DFT results

According to DFT (r2SCAN), a Si atom occupying an Al lattice site next to the O self-interstitial (Si_Al–Oᵢ) in alpha-Al₂O₃ (R-3c) (charge state +1) has a Bader charge of one Al atom 3.3 Å from the defect center of 2.51 e.

At the DFT (r2SCAN) level, a C atom occupying an Al lattice site (CAl) in AlN (charge +1, atom: Al with 4 N at 1.86 to 2.00 Å, 3.1 Å from the defect) shows a ground-state partial charge on aluminum from Bader analysis of 2.39 e and a defect-induced change in the Bader charge on aluminum of -0.01 e.

At the r2SCAN on r2SCAN+rVV10 geometries level, a surface Al atom (bonded to 6 Ru and 2 Al, and to O of the adsorbate; level with the adsorbate-free surface's top heavy atom) beside reacted MoO2Cl2 (split into Cl2MoO (on Al and Ru) and O (on Al and Ru)) on pristine RuAl (110) facet (adsorbate coverage of 1.00 per nm²) (remark: other products may be lower) shows an initial-state Bader charge of Al (no core hole) of 2.02 e and a net Bader charge of the core-ionized aluminum atom, core-hole charge included of 0.95 e.

At the DFT (r2SCAN) level, amorphous Ta₇₅Si₂₅ with one added Al atom (atom relaxed after insertion at the largest voids, unweighted mean over sites) (remark: a learned potential made the glass) shows a Bader partial charge of aluminum at rest, not at the saddle point of 1.05 e, an Al Bader volume at the local minimum of 8.8 Å3, a magnetic moment of Al at its equilibrium site of 0.0 μ_B and a dNN of Al at its relaxed site of 2.42 angstrom.